Calculated properties

Compound & Symmetry & System & Functional & Remark & Result \\
\hline
CuSn2 & Fm-3m & - & GGA-PBEsol & - & bulk modulus 76 GPa \\
Ag8Cu(0001) & R-3 & t_film = 6.9 Å & HISS & doubtful & average DOS within approximately ±0.2 eV of the Fermi level 0.230 states/eV per atom \\
LaAgSeTe(11-20) & R-3m & t_film = 11.8 Å & GGA-PBEsol & - & electron affinity (EA) 3.0 eV \\
HfZr2(11-20) & P6/mmm & t_film = 9.9 Å & LDA (VWN) & doubtful: it includes the strain energy of another functional's geometry & surface energy 2.0 J m⁻² \\
Sr5CaZn4Ga2 & P3m1 & - & r²SCAN & - & cell volume per atom 28 Å³/atom \\
Ni3C & P6322 & (11-20) surface, 11.3 Å film & r²SCAN+rVV10 & - & E_vac − E_F 4.6 eV \\
Ba2AgCu & R3m & - & PET-OMat-S (machine-learned potential) & - & formation energy -0.1 eV per atom \\
Co2ZnAl3(101) & P4/mmm & t_film = 5.5 Å & GGA-PBEsol & - & E_vac − E_F 4.2 eV \\
BaSrZn2Sn2 & P-3m1 & neutral Zn antisite on the Sn site, supercell of 24 atoms & HSE06 & - & average DOS within approximately ±0.4 eV of the Fermi level 0.276 states/eV per atom \\
Zr3TaSe8 & C2/m & isolated sheet, 1L & r²SCAN+D3(BJ) & - & formation energy -1.3 eV per atom \\
ZrTi2Se6 & - & neutral Se vacancy (next to 1 Ti and 2 Zr) in a sheet, 27-atom cell, from the pure elements & r²SCAN & - & defect formation energy 2.5 eV \\
TaNb2Si2(100) & P4/mbm & t_film = 10.0 Å & optB88-vdW & - & average DOS within approximately ±0.2 eV of the Fermi level 0.624 states/eV per atom \\
LaC8 & P6/mmm & - & GGA-PBEsol & - & bulk modulus 184 GPa \\
HfS3 & P21/m & substitutional Zn impurity at the Hf site, substitution level 1/12 & r²SCAN+D3(BJ) & - & substitution energy E_sub 5.9 eV \\
Ge15Si & Fmm2 & neutral Ge vacancy (site 2 of 5), supercell of 32 atoms & GFN1-xTB (tight binding) & - & calculated ε(lowest unoccupied) − ε(highest occupied) 0.000 eV \\
CdIn2O4 & I41/amd & substitutional Pt impurity at the In site, substitution level 1/8 & HLE16 & doubtful: the moment doesn't fit the electron count, so bands are partly filled on this k-mesh & net magnetic moment of the simulation cell (spin only) 0.889 Bohr magnetons; maximum spin magnetic moment on a single atom 0.413 Bohr magnetons \\
NbCo2Cu & Fm-3m & substitutional Ni impurity at the Cu site, substitution level 1/8 & LAK & doubtful: it includes the strain energy of another functional's geometry & substitution energy E_sub 0.4 eV \\
Ba3MgFe2O9 & P-3m1 & - & MN12-SX & - & calculated maximum gap around the Fermi energy 1.508 eV; calculated ε(lowest unoccupied) − ε(highest occupied) 1.508 eV; maximum spin magnetic moment on a single atom 2.700 Bohr magnetons \\
MgC2 & P42/mnm & - & r²SCAN & - & cell volume per atom 13 Å³/atom \\
Li4ZnN2(11-20) & R-3m & t_film = 7.2 Å & HSEsol & - & calculated lowest direct band-gap energy E_dir 2.286 eV \\
Ba2HgSbBi(100) & Cmc21 & t_film = 7.4 Å & HSE06 & - & calculated lowest direct band-gap energy E_dir 1.188 eV \\
FeZn(110) & P4/mmm & t_film = 7.1 Å & r²SCAN & - & average DOS within approximately ±0.2 eV of the Fermi level 0.633 states/eV per atom; spin polarisation of the electronic states near the Fermi level -45.01 %; maximum spin magnetic moment on a single atom 2.945 Bohr magnetons \\
ZnGa2SiAs4 & I-42m & - & GGA-PBEsol & - & cell volume per atom 22 Å³/atom \\
FeB4(10-10) & P63/mmc & t_film = 4.9 Å & r²SCAN & - & average DOS within approximately ±0.2 eV of the Fermi level 0.198 states/eV per atom; spin polarisation of the electronic states near the Fermi level -30.72 %; maximum spin magnetic moment on a single atom 2.627 Bohr magnetons \\
IrSiTe & P21/c & - & GGA-PBEsol & doubtful & electron effective mass 0.83 m₀ \\
δ-Pd2Al3 & - & substitutional W impurity at the Pd site, substitution level 1/18 & MACE-MPA-0 (machine-learned potential) & - & substitution energy E_sub 2.9 eV \\
SrRhAs & P63/mmc & (11-20) surface, 4.2 Å film & r²SCAN & - & surface energy 1.0 J m⁻² \\
Ta2Si & I4/mcm & Er substituting for Ta, 1 in 16 & GGA-PBEsol & - & average DOS within approximately ±0.4 eV of the Fermi level 0.757 states/eV per atom; spin polarisation of the electronic states near the Fermi level -22.69 %; net magnetic moment of the simulation cell (spin only) 2.605 Bohr magnetons; maximum spin magnetic moment on a single atom 2.625 Bohr magnetons \\
CrRh4CuGa2 & P4/mmm & substitutional Ge impurity at the Ga site (site 2 of 2), substitution level 1/8 & PBEsol+DMFT & - & max. long-lived d moment (PM state) 2.986 Bohr magnetons; maximum equal-time d-shell moment 3.308 Bohr magnetons \\
TlI3(001) & Pnma & t_film = 9.6 Å & PET-OMAD-S (machine-learned potential) & - & surface energy 0.1 J m⁻² \\
Sc2NiAl & Pmm2 & neutral Ni vacancy, 32-atom cell & r²SCAN & doubtful: the result may have an error that comes from the set-up or the analysis & avg. 1NN radial relaxation around the defect (+ outward, − inward) 0.011 Å \\
AgNiO2 & - & (100) film, about 10 Å thick (on the ordered crystal's own axes) & GGA-PBEsol & - & average DOS within approximately ±0.2 eV of the Fermi level 0.514 states/eV per atom; spin polarisation of the electronic states near the Fermi level 14.19 %; maximum spin magnetic moment on a single atom 0.533 Bohr magnetons \\